Calculated properties

Ga₄InPAs₄ in R3m
functional: PET-OMat-S (machine-learned potential)
shear modulus (Hill average): 35.22 GPa
Young's modulus (Hill average): 87.91 GPa
elastic constant C11: 108.8 GPa
elastic constant C12: 34.37 GPa
elastic constant C13: 28.71 GPa
elastic constant C33: 122.2 GPa

Ga₃AlSe₆ in P1
functional: PBEsol+D3(BJ)
volume: 23 Å³/atom

YInO₃ (yttrium indate) in Pnma, -1.6% biaxial strain parallel to (010)
functional: DD-r²SCANH
computed smallest direct gap: 5.426 eV

AgNiTe in P4/nmm, fixed NiCuTe cell
functional: DFT (r2SCAN)
resistivity times mean free path, ρλ (along c): 16.86 10⁻¹⁶ Ω m²